{"formula": "wurtzite AlN", "sg": "P6_3mc, No. 186", "case": "complex formed by aluminum-site hafnium and a hydrogen interstitial (Hf_Al–H_i), charge -1, spin 1/2, about C1 symmetry, nucleus: Al with 4 N at 1.87 to 1.92 Å, 2.97 Å from the atom with the most spin", "xc": "r2SCAN on HSE06 geometries", "quadrupole coupling constant CQ(²⁷Al) [MHz]": -1.85, "∫(ρ↑ − ρ↓) dV over the atom's Voronoi cell [electrons]": 0.117}
{"formula": "gas-phase dissociative ionization e⁻ + SbH2(OSiMe3) → SbH2 + OSiMe3⁺ (rearranged) + 2 e⁻", "xc": "ωB97M-V//ωB97X-D3(BJ)", "remark": "not checked against measurements", "thermodynamic threshold (T = 0 K) [eV]": 9.32}
{"formula": "(101) face of α-cristobalite (SiO2) bearing 4.9 single silanols (≡Si–OH) per square nanometre", "case": "reaction O-InMe2* + N2O → O-InMe(OMe)* + N2 (oxidant's insertion; following O-H* + InMe3 → O-InMe2* + CH4; the grafted In is bonded to one O and one OH of the surface), periodic cell with a 1.63 nm² cross section", "xc": "r2SCAN+rVV10", "remark": "not checked against measurements", "E(TS) − E(adsorbed reactants) [eV]": 2.02, "TS energy relative to isolated reactants [eV]": 1.73, "reverse activation energy relative to the adsorbed products [eV]": 4.51, "maximum rise in energy from any state to a later one on the full reaction and desorption profile [eV]": 2.02}
{"formula": "isolated Al adatom on Ta(110) under 3% biaxial tensile strain", "xc": "r2SCAN+rVV10", "minimum adatom–Ta distance at the TS of the lowest-barrier hop [Å]": 2.61, "height h at the TS of the most favorable hop, above the top atom of the clean surface [Å]": 1.93, "Bader charge at the saddle point for the most favorable hop [e]": 0.09, "magnitude of the adatom's Hirshfeld magnetic moment (spin only) at the easiest hop's transition state [μB]": 0.00}